First-principles data

Q: What does PBEsol give for NbCo5 in Cmmm (spins ferromagnetic)?
A: The cell length a is 3.548 angstrom, the unit-cell edge length b is 10.70 angstrom, the lattice parameter c is 3.545 angstrom, the density is 9.564 g/cm^3 and the average distance from each atom to its closest neighbor is 2.433 angstrom.

Q: What does HSE06 give for Ag3Pd3InSb in Imm2, no. 44 (-2.4% biaxial strain in the (010) plane)?
A: The calculated bandgap energy is 0.00 eV.

Task: estimate the SevenNet-0 (machine-learned potential) result for BaV2SnO6 in P4/mmm, no. 123.
Answer: frequency of the lowest Γ-point optical mode (negative values denote imaginary frequencies) -125.7 1/cm

Q: What does PBEsol give for Li2SiO3 in Cmc21?
A: The calculated bandgap energy is 5.15 eV.

Task: estimate the PBEsol result for Sc3Y2Ga2N7 in R3m.
Answer: average volume per atom 11.5 Å3/atom

Task: estimate the PET-OMAD-S+D3(BJ) (machine-learned potential) result for C6H4BCl3N2Se in C2/m (remark: without LO-TO splitting).
Answer: highest phonon wavenumber at q = 0 (without LO–TO splitting) 3146 1/cm

Task: estimate the PET-OMat-S (machine-learned potential) result for NbRuCo2 in Amm2, no. 38.
Answer: frequency of the lowest Γ-point optical mode (negative values denote imaginary frequencies) 91.96 1/cm

Task: estimate the PBEsol result for Cd4OS3 in Pmn21 (+3% uniaxial strain along [100], other dimensions held) (remark: doubtful: two programs disagree under PBEsol).
Answer: strain-induced change in total energy 5.525 meV atom⁻¹

Q: What does PBEsol give for YHfZr6Cu4 in I4mm?
A: The N(E) within ~0.4 eV of E_F is 0.691 states/eV per atom, the G_Hill is 48.73 GPa, the VRH Young's modulus is 127.4 GPa, the c11 is 158.3 GPa, the c12 is 85.63 GPa and the c13 is 87.52 GPa.

Task: estimate the PBEsol result for PbSnSeTe in Pmm2.
Answer: average volume per atom 29.8 Å3/atom

Q: What does PBEsol give for MgHg2Zn2Te5 in C222_1, no. 20 (remark: doubtful: it relaxed to a cell whose proportions differ from the given one's by over 8%)?
A: The hole effective mass (harmonic mean over directions) is 0.113 m₀ and the energy per atom referenced to the I-4m2 atomic arrangement is -0.388 meV atom⁻¹.

Task: estimate the BEEF-vdW result for Au2Ag6As in Immm, no. 71 (on the lattice of Au2Ag6Sb) (remark: doubtful).
Answer: N(E) within ~0.2 eV of E_F 0.336 states/eV per atom